According to r²SCAN+rVV10, Ni3P(100)/Au(100), fit 4 has a work of separation of 2.57 J/m², a shortest distance across of 2.47 Å and a contact potential of -0.289 eV. According to r²SCAN+rVV10, Na(110) on ZrO2(210) (polar orthorhombic hafnia structure) (remark: this method failed a lab check: a work of adhesion's change between two substrates) has a work of separation of 0.900 J/m², a work of adhesion (at most twice the metal's surface energy) of 0.526 J/m² and a contact angle of 0 degrees. According to r²SCAN+rVV10, NbRh3(100)/ZrSe2(0001) (remark: this method failed a lab check: work of separation) has a work of separation of 1.66 J/m². According to r²SCAN+rVV10, P-31m Ta2N(0001) on Pm-3m MgAu(110), fit 3 has a work of separation of 3.23 J/m², a shortest distance across of 2.67 Å and a contact potential of 0.767 eV. According to r²SCAN+rVV10, C2221 BaNb2O6(001) on R-3m NaYS2(10-14) has a work of separation of 1.20 J/m², a shortest distance across of 2.29 Å and an interface dipole of 0.0453 eV. At the r²SCAN+rVV10 level, Ca(110)/RuGe(110) (remark: this method failed a lab check: work of separation) shows a work of separation of 2.62 J/m². According to r²SCAN+rVV10, Cu2CdSiTe4(001)/Sb2Se3(100) has a work of separation of 0.291 J/m², a shortest distance across of 2.39 Å and an interface dipole of 0.299 eV. According to r²SCAN+rVV10, TcP3(100)/MgAl2C2(10-11) has a work of separation of 1.31 J/m², a shortest distance across of 1.83 Å and an interface dipole of 2.23 eV.